Crystal & Case & Functional & Remark & Initial-state O 1s binding-energy shift from the perfect crystal (one atom 3.4 Å from the defect's centre) [eV] & Initial-state O 1s binding-energy shift from the perfect crystal (one atom 3.8 Å from the defect's centre) [eV] \\
\hline
corundum (aluminum(III) oxide) & pair made of a C-on-O substitution and a C-on-O substitution, in the q = +2 charge state & r2SCAN meta-GGA & such values missed their lab check & 1.10 & 0.89 \\